crystal & symmetry & system & method & quadrupole coupling constant e²qQ/h of ⁷⁵As [MHz] & site spin magnetisation (Voronoi-cell integration) [electrons] \\
\hline
zinc-blende GaAs & F-43m & interstitial Fe, charge +2, spin 2, about C3v symmetry, nucleus: As with 4 Ga at 2.43 to 2.46 Å, 4.7 Å from the atom with the most spin, mean of 3 alike & DD-PBE0 on HSE06 geometries & 18.4 & 0.012 \\